Calculated properties

Task: estimate the DFT-r2SCAN result for substitutional Ag on the Zr site in amorphous Ru50Zr50 (mean value over the sites sampled) (remark: this method missed its lab check; a learned potential made the glass; some hops end in hardly any well; only 1 site gave a value; sites were chosen for an easy hop of the host's atom).
Answer: activation energy of the vacancy hop relative to Zr's own (barrier difference less binding) -0.01 eV

Q: What does PBEsol on HSE06 geometries give for Au_{Ge} in germanium (at the measured lattice, charge 0, spin 1/2, about Cs symmetry, nucleus: Ge with 3 Ge at 2.43 to 2.48 Å and 1 Au at 2.48 Å, with the most spin, mean of 2 alike) (remark: sensitive to the k-mesh)?
A: The net spin on the atom (in its Voronoi cell) is 0.103 electrons.

Q: What does DFT-PBEsol give for the band of the skeletal bend at C bonded to three C and N (mixed with the skeletal bend at SiH2 bonded to N and O; the 3rd highest in wavenumber of 3 such; one mode per cell) at the reacting site before the step O-H* + O-SiH2(NHtBu)* → (O)2SiH2* + tBuNH2 (earlier: SiH2(NHtBu)2 binds at O-H and loses NHtBu as tBuNH2) on amorphous InGaZnO4 with 6.9 OH per nm² (1.2 nm² cell) (remark: such values missed their lab check in r2SCAN+rVV10; one small patch, and a learned potential made the glass)?
A: The harmonic wavenumber is 318 cm-1.

Q: What does r²SCAN with HSE06 band edges give for Pd_{i} in Ga3AlP4 in #215 (ordered phase of the alloy, optimal growth conditions for incorporation, Pd chemical potential -0.74 eV relative to its elemental reference) (remark: a lower state may be missing; the defect may not keep this charge in a larger cell; not checked against measurements)?
A: The formation energy with Fermi level at valence band top (charge +2) is 2.10 eV.

Q: What does DFT (LDA) give for an anatase TiO2 supercell of 16 formula units with 1 Mg and 1 W substituting for Ti (lowest-energy configuration found, zero stress, space group Pmm2, ideal anatase axes a ≤ b) (remark: the same calculation in PBEsol on the r2SCAN+rVV10 structure missed its lab check)?
A: The optical permittivity along a is 6.59, the optical permittivity along b is 6.51 and the optical permittivity along c is 5.94.

Task: estimate the DFT-HSE06 result for Sb on Si's site next to a vacancy of Si in diamond cubic Si in Fd-3m (in its lowest form at each charge) (remark: the spin is unsure).
Answer: lowest principal value of the elastic dipole (positive if it expands the crystal) (charge -1, Fermi level at the valence band top) -22.5 eV, middle principal value of the elastic dipole (positive if it expands the crystal) (charge -1, Fermi level at the valence band top) 0.3 eV and highest principal value of the elastic dipole (positive if it expands the crystal) (charge -1, Fermi level at the valence band top) 0.3 eV

Task: estimate the r²SCAN with a full core hole result for an O atom (neighbours Ga at 1.87 Å (which has 5 O), In at 2.03 Å (5 O), In at 2.03 Å (6 O)) in amorphous In-Ga-Zn oxide (In:Ga:Zn = 3:1:1) (defect-free, quenched sample 7, 1 eV broadening, energy scale calibrated to ZnO's measured peak) (remark: not checked against measurements; a learned potential made the glass).
Answer: peak cross-section of the O K-edge absorption (1st of 5 peaks) 0.76 Mb, peak cross-section of the O K-edge absorption (2nd of 5 peaks) 0.64 Mb, peak cross-section of the O K-edge absorption (3rd of 5 peaks) 0.87 Mb, peak cross-section of the O K-edge absorption (4th of 5 peaks) 0.46 Mb and peak cross-section of the O K-edge absorption (5th of 5 peaks) 0.39 Mb

Task: estimate the TASK on r²SCAN geometries result for As-doped diamond (Fd-3m) with [As] = 2.8×10²¹ cm⁻³ (1.56 at.% on C sites) (periodic neutral impurities, r2SCAN lattice of the undoped host, spin-orbit coupling neglected) (remark: not checked against measurements).
Answer: number of free electrons per dopant 1

Q: What does HISS give for interstitial O near the interface of Al2O3 on Ge(001) (0.1 Å into the amorphous Al2O3 from interface 2, the lower (001) face of Ge against Al2O3, bonded to 1 Al + 2 Ge at charge 0, bonded to 2 Ge at charge -2) (remark: one site in one model; shallow levels aren't counted; the defect moves or rebonds away from this site)?
A: The stable charge across the gap of Ge is 0.00 e.

Q: What does r²SCAN-D4//ωB97X-D3(BJ) give for the vapor-phase ligand metathesis of TaHCl4 with AlH3 giving TaH2Cl3 and AlH2Cl (remark: not checked against measurements)?
A: The reaction enthalpy at 298 K is -15.8 kJ/mol.

Task: estimate the DD-r²SCAN result for Si_{Hf}-v_{O} in monoclinic hafnium oxide (O site type: 3 × Hf at mean 2.08 Å, spin polarization 1 μB at q = +1 and 0 μB at q = 0, metastable minimum used for q = +1) (remark: one charge is never the lowest (negative U); the host also self-traps holes; such values missed their lab check).
Answer: emission width at 0 K (hole capture at charge 0) 0.58 eV

Task: estimate the r²SCAN+rVV10//rev-vdW-DF2 result for SiHSiH* → 2 SiH* on Rh(100) (remark: the same calculation in rev-vdW-DF2 missed its lab check; an adsorbate has partly split).
Answer: activation barrier from the adsorbed reactant 1.25 eV

Q: What does RPBE-D3//r²SCAN+rVV10 give for ZnEt2 adsorbed on chlorinated α-Al2O3(0001), with 5.1 terminal Cl and 5.1 bridging OH per nm² (coverage 0.73 per nm², intact) (remark: not checked against measurements)?
A: The adsorption energy (negative if bound) is -0.33 eV.

Task: estimate the LAK on r²SCAN geometries result for an O atom (bonded to 2 Ga and 2 Zn; 3.70 Å from the defect) at an O vacancy (charge +2; the missing O was bonded to 1 Ga and 3 Zn; nearest metals Zn at 2.0 Å, Zn at 2.5 Å, Zn at 2.8 Å, Zn at 2.8 Å and Ga at 3.0 Å) in amorphous In-Ga-Zn-O (In:Ga:Zn = 1:3:6) (remark: such values missed their lab check; a learned potential made the glass; includes a lasting rearrangement of the glass).
Answer: quadrupole coupling C_Q of ¹⁷O 1.06 MHz

Q: What does binary-encounter-Bethe (BEB) theory on G0W0 levels//ωB97X-D3(BJ) give for gaseous Ga(allyl)Me2 (name: (allyl)dimethylgallium) (remark: not checked against measurements)?
A: The total electron-impact ionization cross section at 10 eV is 0.282 Å², the total electron-impact ionization cross section at 12 eV is 1.03 Å², the total electron-impact ionization cross section at 15 eV is 2.88 Å², the total electron-impact ionization cross section at 20 eV is 7.01 Å², the total electron-impact ionization cross section at 30 eV is 12.7 Å² and the total electron-impact ionization cross section at 50 eV is 17.2 Å².

Q: What does DFT-r2SCAN give for W_{Hf}-v_{O} in HZO in #7 (ordered alloy, ground-state structure in each charge state) (remark: the supercell may bias an open shell's anisotropy; not checked against measurements)?
A: The slope of the formation energy with tensile biaxial strain in the (001) plane (charge +3, Fermi level at the valence band top) is -38 meV/% and the slope of the formation energy with tensile strain under uniaxial stress along [100] (charge +3, Fermi level at the valence band top) is -69 meV/%.